First-principles data

| compound | symmetry | system | functional | result | measured |
|---|---|---|---|---|---|
| Ga11Ti5 | P4mm | Mo incorporated on the Ti sublattice (site 1 of 5), x_Mo = 20% | r²SCAN | lattice parameter a 3.871 angstrom; c-axis length 16.36 angstrom; average bond length at the dopant site (12 nearest neighbors) 2.798 angstrom; relative change in volume per atom -0.483 % | - |
| Ni3InBi | P-6m2 | - | r²SCAN | lattice parameter a 4.268 angstrom; c-axis length 5.149 angstrom; crystal density 10.22 g/cc; avg. NN distance r_NN 2.522 angstrom; minimum distance between any two atoms 2.464 angstrom | - |
| CuNi3Ca2Si2 | P3m1 | - | r²SCAN | lattice parameter a 3.981 angstrom; c-axis length 9.896 angstrom | - |
| FeAs4 | C2/m | - | PBEsol | lattice parameter a 10.25 angstrom; unit-cell edge length b 3.733 angstrom; c-axis length 4.910 angstrom; crystal density 6.644 g/cc; avg. NN distance r_NN 2.318 angstrom; lattice angle β of the conventional cell 108.9 deg | - |
| BiLa6As3Te2 | P-1 | K incorporated on the La sublattice (next to 3 As, 2 Bi and 1 Te), on 1 of 18 sublattice sites | r²SCAN | lattice parameter a 4.495 angstrom; unit-cell edge length b 9.101 angstrom; c-axis length 10.13 angstrom; average bond length at the dopant site (6 nearest neighbors) 3.303 angstrom; relative change in volume per atom 0.979 % | - |
| B2 AlPd | Pm-3m | - | r²SCAN | lattice parameter a 3.052 angstrom; crystal density 7.796 g/cc; avg. NN distance r_NN 2.643 angstrom; average distance d_avg from Al to the 8 nearest atoms 2.643 angstrom | a = 3.05 Å (CsCl type), density = 7.812 g/cm³ (cubic, phase stable above 1128 K, X-ray) |
| Cu2YAs2 | P-3m1 | - | r²SCAN | lattice parameter a 4.051 angstrom; c-axis length 6.539 angstrom; crystal density 6.538 g/cc; avg. NN distance r_NN 2.518 angstrom; minimum distance between any two atoms 2.422 angstrom | - |
| Zn3HgCd3S7 | R3m | - | r²SCAN | lattice parameter a 3.994 angstrom; c-axis length 69.58 angstrom | - |
| Mo3WS4Se2Te2 | P3m1 | - | r2SCAN+D3(BJ) | lattice parameter a 3.282 angstrom; c-axis length 25.98 angstrom | - |
| Mo5Ta4 | I4/mmm | Nb incorporated on the Ta sublattice, on 1 of 12 sublattice sites | r²SCAN | lattice parameter a 9.665 angstrom; c-axis length 3.199 angstrom; average bond length at the dopant site (14 nearest neighbors) 2.987 angstrom; relative change in volume per atom 0.010 % | - |
| CdBa2PoO6 | Fm-3m | I incorporated on the Po sublattice, on 1 of 4 sublattice sites | r²SCAN | lattice parameter a 8.530 angstrom; average bond length at the dopant site (6 nearest neighbors) 1.896 angstrom; relative change in volume per atom -0.343 % | - |
| RhAcH6 | R-3m | Co incorporated on the Rh sublattice, on 1 of 4 sublattice sites | r²SCAN | lattice parameter a 4.777 angstrom; c-axis length 12.03 angstrom; average bond length at the dopant site (6 nearest neighbors) 1.526 angstrom; relative change in volume per atom -2.024 % | - |
| Al2Nb2Hf | P4/mbm | - | r²SCAN | lattice parameter a 7.196 angstrom; c-axis length 3.445 angstrom | - |
| chalcopyrite CuBSe2 | I-42d | I substituting for Se, 1 in 16 | r²SCAN | lattice parameter a 5.309 angstrom; c-axis length 9.827 angstrom; average bond length at the dopant site (2 nearest neighbors) 2.463 angstrom; relative change in volume per atom 2.358 % | - |
| Y3NO3 | R-3m | - | r²SCAN | lattice parameter a 6.792 angstrom; c-axis length 16.53 angstrom | - |
| Ga2In6As5Sb3 | Cm | - | r²SCAN | lattice parameter a 28.63 angstrom; unit-cell edge length b 4.361 angstrom; c-axis length 7.571 angstrom | - |